Q: What does WC give for tetragonal TiZnPb2 in P4/mmm?
A: The average volume per atom is 21.6 Å3/atom.

Q: What does r2SCAN meta-GGA give for orthorhombic MgLaYO4 in Aem2?
A: The average volume per atom is 13.0 Å3/atom.